DFT results

Calculations on MgSnBi2 intermetallic in P4/mmm with PET-OMat-S (machine-learned potential) yield a K0 of 45 GPa. Calculations on Hf2CoRh intermetallic in P4/mmm with PBEsol yield a K0 of 187 GPa. With HSE06+D3, we obtain for ruthenium tetroxide in I-42m a K0 of 9 GPa. With r2SCAN, we obtain for strontium rhodium selenide (SrRh2Se6) in P-31m a K0 of 75 GPa. With PBEsol, we obtain for sodium bifluoride in R-3m a K0 of 34 GPa. With MACE-MPA-0 (machine-learned potential), we obtain for NbCo4Pt intermetallic in F-43m a K0 of 218 GPa. Calculations on europium tantalum sulfide (EuTaS4) in C2/c with SevenNet-0 (machine-learned potential) yield a K0 of 41 GPa. With PBEsol, we obtain for ScPdLiAl intermetallic in F-43m (in the ScNiLiAl lattice) a K0 of 141 GPa.